formula; symmetry; case; functional; remark; result
Sn4Ge7Si; P3m1; +1.5% shear strain between [0001] and [11-20]; PET-OMAD-S (machine-learned potential); -; "ΔE vs. the undeformed cell 0.437 meV/atom; shear stress σs 0.349 GPa"
LuScTa2O8; P2, no. 3; -1.5% biaxial strain in the (001) plane; MACE-MPA-0+D3(BJ) (machine-learned potential); -; "ΔE vs. the undeformed cell 4.752 meV/atom; mean in-plane stress σ∥ (positive = tensile) -4.300 GPa"
MnFe2; P-3m1, no. 164; +1.5% biaxial strain in the (0001) plane; DFT (PBE); doubtful; ΔE vs. the undeformed cell 6.693 meV/atom
Cu2InGaO4; P-3m1, no. 164; +3.38% shear strain between [1-100] and [0001]; DFT (LDA); -; "ΔE vs. the undeformed cell 0.767 meV/atom; shear stress σs 0.594 GPa"
InScO3; R32, no. 155; +0.75% shear strain between [1-100] and [0001]; PET-OMat-S (machine-learned potential); -; "ΔE vs. the undeformed cell 0.143 meV/atom; shear stress σs 0.488 GPa"
Zn4GeSiO8; I-4; +3% uniaxial strain along [100]; DFT (PBEsol); -; "ΔE vs. the undeformed cell 2.156 meV/atom; σ (uniaxial, tension positive) 2.115 GPa"
GeSi2O6; C2, no. 5; -1.6% uniaxial strain along [001]; rigid-ion Morse (force field); -; "ΔE vs. the undeformed cell 0.853 meV/atom; σ (uniaxial, tension positive) -1.240 GPa"
rutile GeO2; P42/mnm; +1.6% biaxial strain in the (001) plane, other dimensions held; DFT (LDA); -; "ΔE vs. the undeformed cell 6.672 meV/atom; mean in-plane stress σ∥ (positive = tensile) 7.371 GPa"
TaVN2; Imm2, no. 44; -1.5% uniaxial strain along [010]; DFT (PBE); -; "ΔE vs. the undeformed cell 5.706 meV/atom; σ (uniaxial, tension positive) -12.17 GPa"
ZrCl; -; 2D sheet, +1.6% biaxial strain in its plane; DFT (r2SCAN); -; "ΔE vs. the undeformed cell 4.831 meV/atom; mean normal membrane stress (tension positive) 2.113 N/m"
Sr2SiCO6; R32, no. 155; +3% biaxial strain in the (0001) plane; DFT (PBE); -; "ΔE vs. the undeformed cell 8.812 meV/atom; mean in-plane stress σ∥ (positive = tensile) 3.039 GPa"
In3GaN4; Pm; +2% biaxial strain in the (001) plane, other dimensions held; PBEsol+D3(BJ); -; "ΔE vs. the undeformed cell 10.84 meV/atom; mean in-plane stress σ∥ (positive = tensile) 5.756 GPa"
Zr10AlPb6Sn; P-31m, no. 162; +2.25% uniaxial strain along [11-20], other dimensions held; MACE-MPA-0 (machine-learned potential); -; "ΔE vs. the undeformed cell 6.869 meV/atom; σ (uniaxial, tension positive) 4.103 GPa"
NbW3S8; Pmm2, no. 25; +1% biaxial strain in the (010) plane; PBE+D3(BJ); -; "ΔE vs. the undeformed cell 2.925 meV/atom; mean in-plane stress σ∥ (positive = tensile) 2.727 GPa"
Pt2GeSi; Pmc21, no. 26; +2.4% uniaxial strain along [001]; PET-MAD-S 1.6 (machine-learned potential); -; "ΔE vs. the undeformed cell 2.811 meV/atom; σ (uniaxial, tension positive) 2.366 GPa"
Pb2GaSbO6; P4/mmm; +2.25% uniaxial strain along [110], other dimensions held; DFT (PBEsol); -; "ΔE vs. the undeformed cell 5.420 meV/atom; σ (uniaxial, tension positive) 6.442 GPa"
B1 LiF; -; -0.8% uniaxial strain along [001]; DFT (LDA); -; "ΔE vs. the undeformed cell 0.346 meV/atom; σ (uniaxial, tension positive) -1.175 GPa"
Sc6InN7; Immm, no. 71; +4.5% shear strain between [100] and [001]; PET-MAD-S 1.6 (machine-learned potential); -; "ΔE vs. the undeformed cell 9.347 meV/atom; shear stress σs 5.891 GPa"
SnPbSe2; R-3m, no. 166; -3.6% biaxial strain in the (10-10) plane, other dimensions held; PET-MAD-S 1.6 (machine-learned potential); -; "ΔE vs. the undeformed cell 27.79 meV/atom; mean in-plane stress σ∥ (positive = tensile) -4.723 GPa"
CuGaW2O8; P2, no. 3; -2.4% uniaxial strain along [001]; PET-MAD-S 1.6 (machine-learned potential); -; "ΔE vs. the undeformed cell 4.038 meV/atom; σ (uniaxial, tension positive) -4.976 GPa"
TiSTe; -; 2D sheet, +1% biaxial strain in its plane; RPBE; -; "ΔE vs. the undeformed cell 0.483 meV/atom; mean normal membrane stress (tension positive) 0.655 N/m"
TaMoCN; P3m1, no. 156; +3.6% shear strain between [0001] and [1-100]; SevenNet-l3i5 (machine-learned potential); -; "ΔE vs. the undeformed cell -3.236 meV/atom; shear stress σs -1.808 GPa"
ZnSiN2; P3m1, no. 156; +1.6% uniaxial strain along [1-100], other dimensions held; DFT (PBEsol); -; "ΔE vs. the undeformed cell 2.497 meV/atom; σ (uniaxial, tension positive) 4.936 GPa"
Ba3B6Ge2O16; P-1, no. 2; +2% biaxial strain in the (001) plane; DFT (PBEsol); -; "ΔE vs. the undeformed cell 4.256 meV/atom; mean in-plane stress σ∥ (positive = tensile) 2.837 GPa"